Mg3Co3(AsO4)4 (space group P21/c) by HSE06 hybrid DFT → calculated bandgap 4.04 eV
trigonal BaSn6Te8 (space group P-3, No. 147) by r²SCAN+rVV10 → calculated bandgap 0.00 eV
Cu2HfTeSeS (space group C2/m) by HSE06 hybrid DFT → calculated bandgap 0.98 eV
orthorhombic vanadium(III) oxybromide (space group Pmmn, No. 59) by HSE06 hybrid DFT → calculated bandgap 2.81 eV
monoclinic Ca5Sb2 (space group C2/c, No. 15) by HSE06 hybrid DFT → calculated bandgap 0.00 eV
monoclinic CaPb2As2O6 (space group C2/m, No. 12) by r2SCAN meta-GGA → calculated bandgap 2.36 eV
Tm5Mg24 (space group I-43m) by r2SCAN meta-GGA (remark: 4f levels left out) → calculated bandgap 0.00 eV
triclinic C7H6Cl2O3S (space group P-1, No. 2) by r²SCAN+rVV10 → calculated bandgap 2.53 eV